Simulation summary

indium gallium oxide (amorphous, 1 In per 5 Ga), O atom (bonded to 2 Ga at 1.79 to 1.82 Å), defect-free, melt-quenched sample 5 by LAK on r2SCAN geometries (remark: such values missed their lab check; a learned potential made the glass; the sign means little, as η is near 1) → quadrupole coupling C_Q of ¹⁷O 4.48 MHz
α-cristobalite SiO2(101) with 4.9 single silanols per nm², etch step (*O)SnF3 + H2O(g) → *OH + SnF3(OH)(g) (H2O breaking the last Sn-O back bond; once the site has reacted with 2 HF; Sn in place of the reacting Si atom; the site also has a dative bond to *OH), 1.63 nm² cell by RPBE//r2SCAN+rVV10 (remark: r2SCAN+rVV10 missed its lab check on barriers; a better way to the gas may need less; a higher saddle may lie on the way; other bonds change too; the saddle may be that of another motion) → overall barrier (largest rise from any state to a later one, desorption included) 0.94 eV
Sr-Sn co-doped wurtzite AlN with 25% Sr and 25% Sn on the cation sites, cell and ions relaxed to zero stress, single Al24Sr12Sn12N48 SQS cell by r2SCAN (remark: the same calculation in r2SCAN+rVV10 missed its lab check; the gap is narrow, which makes responses unsure) → electromechanical coupling kt² 6.6 %
3C-silicon carbide [F-43m, cubic], substitutional Cu impurity at the Si site (Cu_Si), polytype: 3C, defect charge: 0, total spin: 3/2, approx. defect point group: Td by r2SCAN on HSE06 geometries → net spin on all the C atoms 2.16 electrons, net spin on all the Cu atoms 0.69 electrons, net spin on all the Si atoms 0.15 electrons
non-crystalline SiOₓ of composition x = 1.75 (Si40O70 cell), reaction Si-Si + NH3 → Si-NH2 + H-Si of one molecule with one Si-Si bond, single site chosen for a low-energy TS: bond length 2.37 Å, Si under attack bound to 2 O and 2 Si, departing Si bound to 3 O and 1 Si with angles of 103°, 112° and 117° to that bond by rev-vdW-DF2 on r2SCAN+rVV10 geometries (remark: the same calculation in r2SCAN+rVV10 missed its lab check on reaction energies; the glass is a bond-switching model; other bonds change too) → reaction energy (from the free gas and the empty glass, negative if favourable) 0.10 eV
beta-Ga2O3 [C2/m], Ti on Ga's site next to Zn on Ga's site, charge 0, on the Ga site with 6 O at 1.94 to 2.07 Å, atom: Zn with 6 O at 1.98 to 2.26 Å, part of the defect by PBEsol ΔSCF on r2SCAN geometries (remark: such values missed their lab check, which had only other elements) → core-level Zn 2p binding-energy shift (relative to Zn on Ga's site at charge -1) 0.61 eV
yttria (Y2O3) [Ia-3, cubic], bixbyite (Ia-3), shear system (011)[100] with the other five stress components relaxed by RPBE → true shear stress (at 21% shear strain) 12.1 GPa, true shear stress (at 22% shear strain) 12.3 GPa, true shear stress (at 22.8% shear strain) 12.1 GPa, true shear stress (at 23.2% shear strain) 11.9 GPa, true shear stress (at 23.6% shear strain) 11.7 GPa, true shear stress (at 24.5% shear strain) 11.2 GPa
diffusion of the interstitial H along the Σ7 (21-30) twin boundary in WC-type TaN by PBEsol (remark: not checked against measurements) → migration barrier (along [0001]) 0.39 eV, migration barrier (along [4-510]) 1.99 eV, migration barrier in the easiest direction minus the bulk's -1.27 eV, migration barrier in the easiest direction minus the bulk's, plus the segregation energy -2.60 eV
scandium substituting for titanium at the 180-degree domain wall on (100) in tetragonal BaTiO3, a and b fixed to the SrTiO3 lattice, q = -1, defect site (0.5, 0.5, 0.5) in the paraelectric reference cell, 65 Å² of wall per defect, wall kept planar as it moves by r2SCAN on r2SCAN+rVV10 geometries (remark: not checked against measurements; uncorrected for its images' field, which can attract the wall) → barrier for the wall to step through the defect (easier direction) 0.163 eV, barrier for the wall to step through the defect (harder direction) 0.163 eV, highest overall climb for the wall to pass the defect (easier direction) 0.368 eV, highest overall climb for the wall to pass the defect (harder direction) 0.369 eV
(001) SnF4, reaction SnH3* + F* + SiH4(g) → SnH4* + SiH3F(g) at a top Sn atom (originally bonded to 6 F), lateral cell area of 1.65 nm² by RPBE//r2SCAN+rVV10 (remark: not checked against measurements; a state may be metastable) → reaction energy of the ligand's uptake -0.26 eV
cubic gallium(III) phosphide, pair made of a substitutional Te impurity at the P site and a substitutional Si impurity at the Ga site (Te_P–Si_Ga), charge 0, atom: Te with 3 Ga at 2.61 Å, part of the defect by PBEsol ΔSCF on r2SCAN geometries (remark: such values missed their lab check, which had only other elements; one k-point can split like atoms by about 0.3 eV) → core-level Te 3d binding-energy shift (relative to Te on P's site at charge +1) -0.72 eV
diffusion of the interstitial B along the Σ7 (321)[-111] symmetric tilt grain boundary in CsCl-type RuAl by PBEsol (remark: not checked against measurements) → segregation energy from the same defect in bulk RuAl (negative if bound) -1.49 eV